Simulation summary

α-AlF₃(011̄2) with a single AlF₃ ad-unit, reaction Al(SCH3)2* + F* + CH3SH(g) → Al(SCH3)3* + HF(g) at the added Al atom (originally bonded to 5 F), in-plane supercell area: 1.92 nm2 by rev-vdW-DF2//r2SCAN+rVV10 (remark: not checked against measurements) -> ΔE_uptake of the ligand 0.82 eV